Formula; Space group; Functional; N(E) within ~0.4 eV of E_F [states/eV per atom]; Highest zone-center phonon frequency of the computed cell [cm-1]; Energy of mixing ΔE_mix (reference states: La2PtGe3 and La2PtSi3, both in space group Pmm2) [meV per atom]
orthorhombic La4Pt2SiGe5; No. 42; DFT-r2SCAN; 0.427; 352.0; 0.303